barite-type BeBaF4
functional: r2SCAN
me*[010]: 0.47 mₑ
me* along a: 0.59 mₑ
electron effective mass along the c axis: 0.61 mₑ

InHf2 (I4/mmm)
functional: r2SCAN
number of electrons outside the atoms per formula unit: 0.12

PuCdKBr6 (P-31c)
functional: r2SCAN+rVV10 shifted to the HSE06 gap
RI (long-wavelength limit): 1.73
high-frequency dielectric constant: 3.00
real part of the complex refractive index at 589 nm: 1.76
Δn (long-wavelength limit): 0.028
birefringence at a wavelength of 589 nm: 0.032
νd: 40

Ga2ZnCo2 (P4/mbm)
functional: r2SCAN
Im ε_inter at ħω = 3 eV: 12
Im ε_inter at ħω = 5 eV: 19

PtIrSb4 (P2_1/c), 193Ir Mössbauer spectroscopy
functional: r2SCAN
Ir Mössbauer isomer shift with respect to iridium metal: -0.32 mm/s

HfMgSc2As4 (P2/m)
functional: r2SCAN
Drude plasma frequency: 2.13 eV
square root of the mean-square Fermi velocity: 5.61 ×10⁵ m/s
ρ0 × λ: 62.3 ×10⁻¹⁶ Ω m²
minimum plasma frequency: 2.07 eV
highest plasma frequency ωp in any direction: 2.19 eV
ρλ along the most favorable axis: 59.3 ×10⁻¹⁶ Ω m²

Rh4MnCa2As3 (P-4m2)
functional: r2SCAN
unsigned quadrupole coupling constant (QCC) of Mn: 10.5 MHz
highest-frequency Mn NQR line: 3.15 MHz

Ta6Nb5Ir (Immm)
functional: r2SCAN
Im ε_inter at ħω = 3 eV: 17
Im ε_inter at ħω = 5 eV: 18